Computed values

1. calcite-type GaBO₃, Ge dopant on a Ga site (GeGa), site fraction 1/8: DFT (LDA) (remark: doubtful: it includes the strain energy of another functional's geometry) substitution energy 2.88 eV
2. Mn₂CrO₆, Fe dopant on a Cr site (FeCr) in a sheet, site fraction 1/4: DFT-PBEsol (remark: doubtful: it includes the strain energy of another functional's geometry) substitution energy 1.95 eV
3. Janus SnSSe, P dopant on a S site (PS), site fraction 1/9: PBEsol+D3(BJ) (remark: doubtful: it includes the strain energy of another functional's geometry) substitution energy 1.69 eV
4. Mg2SnSiN4 in I-4, Ge substituting for Sn, 1 in 4: DFT-PBEsol substitution energy -0.93 eV
5. SnAlCu₃Ag₃ in Pm, #6, Pd dopant on a Cu site (PdCu) (site 1 of 3), site fraction 1/12: PET-OMAD-S (machine-learned potential) substitution energy -0.94 eV
6. WNbSe₄ in P-3m1, #164, Mo dopant on a W site (MoW), site fraction 1/6: PBE+D3(BJ) substitution energy -0.39 eV
7. CuMnSb in I-4m2, Cd substituting for Sb, 1 in 8: MACE-MPA-0 (machine-learned potential) substitution energy 0.75 eV
8. MnNi in P4/mmm, #123, Hg dopant on a Ni site (HgNi), site fraction 1/18: r²SCAN+rVV10 (remark: doubtful: it includes the strain energy of another functional's geometry) substitution energy 2.21 eV
9. Pb₂GaHg₂Pt in R-3m, #166, Zn dopant on a Ga site (ZnGa), site fraction 1/4: DFT-PBE (remark: doubtful) substitution energy 0.06 eV
10. TaMoSe3Te in P3m1, P substituting for Te, 1 in 4: MACE-MPA-0 (machine-learned potential) (remark: doubtful: it includes the strain energy of another functional's geometry) substitution energy -0.17 eV
11. MoTaC₂ in P-6m2, #187, N dopant on a C site (NC), site fraction 1/24: r²SCAN+rVV10 substitution energy -2.11 eV
12. MoNbB₄ in P6/mmm, #191, Ta dopant on a Nb site (TaNb), site fraction 1/4: vdW-DF-C09 (remark: doubtful: it includes the strain energy of another functional's geometry) substitution energy 0.19 eV
13. Al₅Sb₄Bi in I-4m2, #119, Sn dopant on a Bi site (SnBi), site fraction 1/5: DFT-r2SCAN (remark: doubtful: it includes the strain energy of another functional's geometry) substitution energy 0.78 eV
14. rhombohedral Ca3SiO5 in R3m, Cl substituting for O (site 6 of 9), 1 in 15: RPBE (remark: doubtful: it includes the strain energy of another functional's geometry) substitution energy 4.56 eV
15. ordered InSb₀.₇₅As₀.₂₅ in P-43m, #215, Sn dopant on an In site (SnIn), site fraction 1/16: DFT-r2SCAN (remark: doubtful) substitution energy 0.73 eV
16. Ti2HfCN2 in Imm2, Mo substituting for Ti (site 1 of 2), 1 in 10: optB88-vdW (remark: doubtful: it includes the strain energy of another functional's geometry) substitution energy 2.52 eV